First-principles data

| compound | space group | method | result |
|---|---|---|---|
| PtAsP | P213 | DFT-r2SCAN | bulk modulus B0 171 GPa |
| V3Te4Se2 | C2/m | r2SCAN+rVV10 | total spin moment M_spin with spin–orbit coupling (SOC) 4.64 μB per formula unit |
| TaNbPd₄ | Pmmm, No. 47 | DFT-r2SCAN | bulk modulus B0 217 GPa |
| AgGe₂O₂(AsO₄) | C2/c, No. 15 | DFT-HSE06 | calculated minimum direct band gap 4.02 eV; calculated SOC-corrected band gap 3.82 eV |